## Si, K interstitial, 1×10²⁰ cm⁻³ of defects in the +1 charge state, neglecting phonon-carrier scattering
HSE06 (partly with r2SCAN force constants) + T-matrix and Boltzmann transport results
remark: the same calculation in r2SCAN missed its lab check on dopants that give free carriers
lattice thermal conductivity (LTC) at T = 200 K: 147 W/(m K)
lattice thermal conductivity (LTC) at T = 400 K: 72.3 W/(m K)
lattice thermal conductivity (LTC) at T = 600 K: 49.8 W/(m K)